Within r2SCAN+rVV10, a freestanding (001)-oriented monoclinic ZrO₂ (P21/c) thin film with a thickness of 6 cation layers (surface excess of 2 O per 27 Å² on each side, as peroxo species) (remark: not checked against measurements) is found to have a mean bond length of peroxide O bound to 2 cations (at the surface) of 2.15 Å and a mean Bader charge of peroxide O bound to 2 cations (at the surface) of -0.69 e.
Within r2SCAN+rVV10, a free-standing (-111) film of 5 cation layers cut from monoclinic (P21/c) Hf0.5Zr0.5O2 (Hf and Zr in alternate planes, with 1 × (O added as a peroxide) on each face per 44 Å² cell) (remark: not checked against measurements) is found to have a mean bond length of peroxide O bound to 2 cations (at the face with the lower vacuum level) of 2.23 Å, a mean Bader charge of peroxide O bound to 2 cations (at the face with the lower vacuum level) of -0.62 e, a mean bond length of peroxide O bound to 3 cations (at the face with the lower vacuum level) of 2.24 Å and a mean Bader charge of peroxide O bound to 3 cations (at the face with the lower vacuum level) of -0.79 e.